Computed values

compound	case	method	remark	log10 surface reaction rate constant (s⁻¹, from the adsorbed state, 300 °C)	log10 surface reaction rate constant (s⁻¹, from the adsorbed state, 400 °C)
α-cristobalite SiO$_{2}$(101) surface with 4.9 single silanol groups/nm²	reaction O-InMe2* + H2O2 → O-InMe(OMe)* + H2O (oxidant's insertion; following O-H* + InMe3 → O-InMe2* + CH4; the grafted In is bonded to one O and one OH of the surface), computational cell spanning 1.63 nm^2	transition-state theory on r2SCAN+rVV10	not checked against measurements; a higher saddle may lie on the way; other bonds change too	5.1	6.4